DFT results

When ReO3-type WO3 is calculated with PBE, the formation energy is -2.11 eV/atom. Experimentally, WO3 (Pm-3m) has a formation enthalpy of -843 kJ/mol, or -2.18 eV/atom (ReO3 type).
When NaCuSnN2 in P-4m2, #115 is calculated with PBE, the formation energy is 0.48 eV/atom.
We ran LDA on Ti4Se3Te5 in Pm, #6 (remark: doubtful: it includes the strain energy of another functional's geometry) and found that its formation energy is -0.86 eV/atom.
We ran LDA on SnGe3Se2Te2 in Pm, #6 (remark: doubtful: it includes the strain energy of another functional's geometry) and found that its formation energy is -0.15 eV/atom.
We ran SevenNet-0 (machine-learned potential) on a two-dimensional (2D) nanosheet of GeBiSbTe4 and found that its formation energy is -0.20 eV/atom.
When Li2ScTaRh4 in R-3m, #166 is calculated with PBEsol (remark: doubtful: it includes the strain energy of another functional's geometry), the formation energy is -0.55 eV/atom.
We ran TPSS on Zr4VN5 in R-3m, #166 (remark: doubtful: it includes the strain energy of another functional's geometry) and found that its formation energy is -1.65 eV/atom.
We ran PBE+U on NiTi2P2O10 in P21/c and found that its formation energy is -2.90 eV/atom.
When Cd3Sn2ZnO6 in P4mm, #99 is calculated with PBEsol (remark: doubtful: it includes the strain energy of another functional's geometry), the formation energy is -0.91 eV/atom.
We ran LDA on InSbNAs in P3m1 and found that its formation energy is 0.24 eV/atom.
We ran PBEsol on TiTaGe2Si2 in C2, #5 and found that its formation energy is -0.50 eV/atom.
We ran PET-OMAD-S (machine-learned potential) on InGaAsSb in Pm and found that its formation energy is -0.15 eV/atom.
We ran r2SCAN on PtGe2 in P6/mmm (remark: doubtful: it includes the strain energy of another functional's geometry) and found that its formation energy is 0.40 eV/atom.
When Ti5CN4 in I4/m is calculated with AM05 (remark: doubtful: it includes the strain energy of another functional's geometry), the formation energy is -1.85 eV/atom.
We ran PET-OMAD-S (machine-learned potential) on PtPdMg2 in C2/m, #12 and found that its formation energy is -0.54 eV/atom.
We ran PBEsol on Ca3ZrOsO7 in I4mm, #107 and found that its formation energy is -2.52 eV/atom.